[vdW-DF-cx] tetragonal Rh-Cu-Zn compound RhCu4Zn5 (P4/mmm): D(E) averaged from about 0.2 eV below to about 0.2 eV above EF = 0.270 states/eV per atom
[r²SCAN] trigonal manganese aluminum oxide Mn2AlO6(10-10) slab (P-31m), film thickness 8.1 Å: D(E) averaged from about 0.2 eV below to about 0.2 eV above EF = 0.244 states/eV per atom, spin polarization near the Fermi level = 100 %, largest single-site spin moment (m_max) = 2.506 Bohr magnetons
[r²SCAN] Co2PtCu2 (Immm), (110) surface, 8.4 Å film: D(E) averaged from about 0.2 eV below to about 0.2 eV above EF = 0.595 states/eV per atom, spin polarization near the Fermi level = -46.98 %, largest single-site spin moment (m_max) = 2.071 Bohr magnetons
[vdW-DF2] Cr3Co, (001) film, about 8 Å thick ({110} on the underlying cubic axes), with Cu for the outermost Co (remark: doubtful): D(E) averaged from about 0.2 eV below to about 0.2 eV above EF = 1.120 states/eV per atom, spin polarization near the Fermi level = 28.92 %, largest single-site spin moment (m_max) = 1.789 Bohr magnetons